Simulation summary

the reaction Co(iPr-amd)2(g) + 3/2 chd(g) → Co(s) + 21/2 C2H4(g) + 4 HCN(g), chd: 1,3-cyclohexadiene, iPr-amd: N,N'-diisopropylacetamidinate / rev-vdW-DF2 (remark: this method missed its lab check, putting depositions too far uphill) / reaction energy (electronic): 12.48 eV / Gibbs free energy of reaction at 200 °C and 1 bar partial pressure of each gas: 1.76 eV / Gibbs free energy of reaction at 300 °C and 1 bar partial pressure of each gas: -0.23 eV / Gibbs free energy of reaction at 400 °C and 1 bar partial pressure of each gas: -2.19 eV
gaseous cyclohexene / binary-encounter-Bethe (BEB) theory on G0W0 levels//ωB97X-D3(BJ) (remark: not checked against measurements) / electron-impact total ionization cross section (TICS) at 10 eV: 0.118 Å² / electron-impact total ionization cross section (TICS) at 12 eV: 0.586 Å² / electron-impact total ionization cross section (TICS) at 15 eV: 2.23 Å² / electron-impact total ionization cross section (TICS) at 20 eV: 5.83 Å² / electron-impact total ionization cross section (TICS) at 30 eV: 11.2 Å² / electron-impact total ionization cross section (TICS) at 50 eV: 15.4 Å²
the reaction IrF6* + Si* → IrF5* + SiF* on Ir(100) / optB88-vdW//rev-vdW-DF2 (remark: the same calculation in rev-vdW-DF2 missed its lab check; the path may rise further; only an estimate, as no saddle converged) / reaction barrier referenced to the separately adsorbed reactants: 0.09 eV
a-In–Ga–Zn–O with cation ratio In:Ga:Zn = 1:3:6, O atom (bonded to 1 Ga and 2 Zn; 3.38 Å from the defect) at interstitial H (charge -1; as H on metal; nearest metals Zn at 1.7 Å, Zn at 1.7 Å, Ga at 2.9 Å, Zn at 3.1 Å and Ga at 3.4 Å) / LAK on r2SCAN geometries (remark: such values missed their lab check; a learned potential made the glass; usually not the lowest form at this charge) / nuclear quadrupole coupling constant C_Q of ¹⁷O: 4.54 MHz
C (Fd-3m), Mg on C's site next to Sn on C's site, charge +1, spin 1/2, about Cs symmetry, nucleus: Sn with 6 C at 1.97 to 2.31 Å and 1 Mg at 2.26 Å, part of the defect, 1.99 Å from the atom with the most spin / DD-PBE0 on HSE06 geometries / ∫(ρ↑ − ρ↓) dV over the atom's Voronoi cell: 0.011 electrons
(100) face of MgO with no adsorbed species, one impact of a neutral 25 eV H atom, incident along the normal, aimed at a point 0.1 Å from the highest Mg atom, on a line that passes 0.10 Å from Mg at the top and 0.09 Å from O 2.1 Å below the top, slab at 0 K, at the moment of the greatest force on the projectile / RPBE on r2SCAN geometries (remark: not checked against measurements; the pseudopotentials make the closest collision's repulsion too high; one trajectory, not a mean) / potential energy U, with U = 0 for the slab at rest and the projectile infinitely far away: 23.77 eV
low-cristobalite SiO₂ (101) facet terminated by single silanols at 4.9/nm², Hf atom (in Cl2Hf; bonded to 2 Cl, and to 2 O of the surface) of the adsorbed product of the step O-HfCl3* + H → O-HfCl2* + HCl (earlier: HfCl4 binds at O-H and loses Cl as HCl), coverage 0.61 per nm² / PBEsol ΔSCF on r2SCAN+rVV10 geometries (remark: its lab check passed, but had no case like this; its calibration, in a metal, may not carry over; the product may have lower forms; about the mean of a spin-split line; less sure for a transition metal in a compound) / Hf 4f7/2 binding energy (referenced to the vacuum level of the adsorbate-free surface, calibrated to one measured line): 22.02 eV
ordered GeSe₀.₇₅S₀.₂₅ (P-1), H-on-S substitution (HS), an ordered alloy, with the pure elements as reservoirs / rev-vdW-DF2 with HSE06 band edges (remark: not checked against measurements) / energy of defect formation with the Fermi level at the gap centre: 2.34 eV / q minimizing the formation energy E_f(q) at E_F = E_g/2 above the VBM: 1 e
amorphous Na2Si2O5, one H2O molecule, at one cell's bottleneck, in a ring of 4 Na, 2 Si and 6 O atoms, centred 0.4 Å from the nearest atom of the undisturbed glass, closest contact H to O 1.60 Å / transition-state theory on r2SCAN+rVV10 (remark: not checked against measurements; a learned potential made the glass; bonds of the glass change; for the intact gas, which may also react with the glass; a lower path may be missing; uncertain by an order of magnitude or more; a real film may be far more permeable) / log_10 of the 200 °C dilute-gas permeability through that cell, expressed in mol s⁻¹ m⁻¹ Pa⁻¹: -18.7 / log_10 of the 400 °C dilute-gas permeability through that cell, expressed in mol s⁻¹ m⁻¹ Pa⁻¹: -17.9
Cl diffusion along the Σ7 (111) twist grain boundary in fcc Cu / r²SCAN (remark: this method missed its lab check) / relative energy of substitutional Cl, referenced to the most stable Cl state there: 0.00 eV / relative energy of the substitutional Cl–vacancy pair on Cu sites, referenced to the most stable Cl state there: 0.08 eV / energy of the Cl interstitial/interstitialcy relative to the lowest-energy Cl configuration there: 1.68 eV
oxidative addition reaction PtCl₂(CO) + SiHCl₃ → PtH(SiCl₃)Cl₂(CO) in the gas phase / CCSD(T)//ωB97X-D3(BJ) (remark: the same calculation in ωB97M-V missed its lab check on transition metals' reaction enthalpies; a species has a lower, rearranged form) / ΔH of reaction at 298 K: -120.4 kJ/mol
wurtzite GaN with Li on 8.33% of the cation sites and Zr on 16.7% of the cation sites, stress-free, one quasi-random Ga36Zr8Li4N48 cell, uniform polarization reversal through the layered hexagonal structure / GGA-PBEsol (remark: not checked against measurements) / energy barrier to polarisation reversal, ΔE_b: 240.8 meV per formula unit / ΔE between final and initial polarization states, E_final − E_initial, with dopants kept on their original sites: 2.6 meV per formula unit / P_s along c (ΔP/2): 121.5 μC cm⁻²
fluorinated m-HfO₂(-111) with 18.3 F/nm², ligand transfer F* + SnCl4 → Cl* + SnFCl3, which hands Cl to a top Hf atom (originally bonded to 5 F and 3 O), 1.31 nm² cell / r2SCAN+rVV10 (remark: the starting site has a lower form; the surface is metastable, as it has a lower form) / equilibrium length of the newly formed Cl-Hf bond in the optimized product structure: 2.35 Å
bare monoclinic ZrO2(001), ordered monolayer of the thiol C18H38S (R-SH → RS* + H*, R = octadecyl, H* on a surface anion), 2.48 molecules per nm², 2 per cell / rev-vdW-DF2 (remark: this kind of calculation missed its lab check; such changes were mostly too negative; the surface may rebuild to a lower form; includes a rearrangement of the surface) / ΔΦ (vacuum level shift, no band bending): -0.59 eV
CoSi (P213), Cl trapped at a vacancy of Co, Cl next to 5 Si and 2 Co / r2SCAN+rVV10 on rescaled r2SCAN geometries (remark: not checked against measurements; the small cell strains the interstitial, raising its energy) / E_b of interstitial Cl to the vacancy (no ZPE, E_b > 0 for attraction): 3.76 eV / Cl–vacancy binding energy (relative to interstitial Cl, positive for attraction, with r2SCAN ZPE correction): 3.79 eV
indium gallium oxide (amorphous, 1 In per 1 Ga), Ga atom (bonded to 4 O at 1.82 to 1.89 Å), defect-free, quenched sample 7 / HSE06 on r2SCAN geometries (remark: such values missed their lab check; a learned potential made the glass) / ⁷¹Ga quadrupole coupling C_Q (eQV_zz/h): 13.2 MHz
Cu₂O(111) (clean surface), surface O atom (bonded to H and 3 Cu; 0.2 Å below the adsorbate-free surface's top heavy atom) beside intact adsorbed HCOOH, coverage 0.81 per nm² / r2SCAN+rVV10 (remark: another termination may be more stable; the surface is metastable, as it has a lower form; partly dissociated, with a bond stretched by over 18%; includes a rearrangement of the slab) / oxygen–hydrogen bond length: 1.26 Å / minimum O–Cu bond length: 1.83 Å / max. O-Cu bond distance: 1.86 Å
sapphire (Al₂O₃), As-on-O substitution (AsO), neutral, 1 unpaired electron, 1e20 defects/cm³, averaged over directions / HSE06 (partly with r2SCAN force constants) + T-matrix and Boltzmann transport (remark: the same calculation in r2SCAN missed its lab check; leaves out scattering by the defect's spin or reorientation) / κ_L (300 K, defect mass perturbation only): 31.4 W/m·K / lattice thermal conductivity at 300 K with defect scattering from force-constant changes only: 26.3 W/m·K
H interstitial in amorphous In-Ga-Sn-Zn-O with atomic ratio In:Ga:Sn:Zn = 2:1:1:2, 145-atom sample no. 2 / HSE06 (relaxed in HSE06) + transition-state theory with r2SCAN prefactors (remark: a learned potential made the glass; the activation energy is too high, to judge by measurements on In-Ga-Zn oxides) / E_a from an Arrhenius fit of the defect diffusivity over 100–400 °C, charge state +1: 1.27 eV / log10 of the frequency factor D_0 for diffusion in cm²/s, charge +1, 100–400 °C: -1.2
a Si dangling bond (backed by two Si and one O) with added H near the interface of Hf0.5Zr0.5O2/SiO2 on Si(001), 0.5 Å into the Si from interface 4, the lower (001) face of Si against SiO2 / HISS (remark: one site in one model; a lower structure may be missing; the same calculation in HSE06 missed its lab check) / reaction energy ΔE for passivation with a reservoir of H₂ molecules (Fermi level in the middle of the silicon band gap, negative when exothermic): -1.44 eV
amorphous In-Ga-Zn oxide (In:Ga:Zn = 4:2:3), O atom (bonded to 2 In and 1 Ga; 3.76 Å from the defect) at an O vacancy with one H 2.7 Å away (charge -1; as H on metal; the missing O was bonded to 1 In, 1 Ga and 1 Zn; the metals nearest to the vacant site are Zn at 1.8 Å, In at 1.8 Å, In at 2.8 Å, In at 2.9 Å and Ga at 3.1 Å) / LAK on r2SCAN geometries (remark: such values missed their lab check; a learned potential made the glass; metals trap two of the electrons, and in HSE06 such forms are almost never as stable as charge +1) / nuclear quadrupole coupling constant C_Q of ¹⁷O: 5.77 MHz
solid Lu(C9H15O2)3(bipy) (C9H15O2 has SMILES CC(C)C(=O)C=C([O-])C(C)C), molecular crystal, space group P-1, 4 formula units per primitive cell, hypothetical packing copied from the Er analogue / r2SCAN+rVV10//rev-vdW-DF2 (remark: the same calculation in rev-vdW-DF2 missed its lab check on differences between like compounds) / E_sub (no ZPE or thermal corrections): 197.6 kJ/mol / Δ_subH at 298 K (approximated by static Δ_subE − 2RT): 192.6 kJ/mol
acid hydrolysis of the Ga–N bond in the GaN cluster model Ga(OH)F(H₂O)-NHGa(OH)₂(H₂O) by aqueous H₃O⁺, 3 further explicit waters, etchant at 1 mol/L, hydrolysis / ωB97M-V/SMD//B3LYP-D4 (remark: this method missed its lab check; the metal has fewer neighbors than in many solids, so may react far more easily than its film; the metal may hold too few waters; ωB97M-V's barriers on metals are below measured ones; forms with a further bridge, which can be much lower, were left out) / activation free energy at 25 °C (largest rise from the reactants or any earlier minimum): 71.9 kJ/mol / log10 of the reaction rate per bond in 1/s from the Eyring equation at 25 °C with 1 M etchant: 0.2
clean Rh(111) surface, band of the bend of CH bonded to two C and Ru (the 2nd highest in wavenumber of 6 such; one mode per cell) at the reacting site after the step RuCp2 → Ru(C5H5)* + C5H5*, 1.0 nm² cell / r2SCAN+rVV10 (remark: not checked against measurements; the product may have lower forms) / surface-normal component of the infrared intensity per cell: 0.0 km/mol